Computed values

Task: estimate the DFT-LDA result for rhombohedral Pb2SSe(10-10) (No. 166) (film thickness 6.1 Å).
Answer: CBM depth below vacuum 4.47 eV